{"compound": "zircon-type hafnium orthosilicate", "system": "nickel in an interstitial position, at the energy minimum of the migration path", "method": "HSE06", "remark": "not checked against measurements", "relaxation volume in charge state 0 [Å3]": 6.6}
{"compound": "m-zirconium oxide", "system": "magnesium-germanium pair (Mg_Zr–Ge_Zr), spin-1/2 center with charge -1 and roughly C1 symmetry", "method": "DD-PBE0 on HSE06 geometries", "remark": "this charge is never the stable one", "N↑ − N↓ summed over all Ge atoms [electrons]": -0.01, "N↑ − N↓ summed over all Mg atoms [electrons]": 0.00, "N↑ − N↓ summed over all O atoms [electrons]": 1.03, "N↑ − N↓ summed over all Zr atoms [electrons]": -0.02}
{"compound": "B interstitial at the coincidence-lattice interface between Si-terminated CoSi2(111) and Ti(0001)", "system": "one impurity atom per 0.86 nm² at the lowest-energy interstitial site, commensurate at 7:12 surface unit cells, relative rotation 10.9°, Ti slab under -2.2% and -2.2% strain", "method": "r2SCAN", "remark": "not checked against measurements; an idealized interface, with no sites tried inside the Ti; the partner has distorted; it's nearly two separate defects in one place; the host has moments that may be an artifact; the interface was relaxed in a higher electronic state", "segregation energy from its most stable form, which pushes one Co off its site into an interstice, in bulk CoSi2 (negative if bound) [eV]": -1.89}
{"compound": "beta-gallia", "system": "cobalt substitutional on gallium, Ga site surrounded by 6 O atoms averaging 2.00 Å away, m_tot(q = +1) = 1 μB, m_tot(q = 0) = 0 μB", "method": "DD-r²SCAN", "remark": "the spin is unsure; a lower electronic state was found; the host also self-traps holes; such barriers missed their lab check, and real ones can be far lower", "E_b,p (classical, CC diagram, q = 0 before capture) [eV]": 0.20, "Marcus barrier for hole capture in charge state 0 [eV]": 0.17}